Formula & Space group & Method & Remark & m$_{h}$* (harmonic average over directions) [m_0] \\
\hline
ordered Ga$_{0.25}$Al$_{0.75}$As$_{0.25}$P$_{0.5}$Sb$_{0.25}$ & Amm2 & DFT (PBEsol) & doubtful: the gap is so narrow that the bands may be inverted & 0.246 \\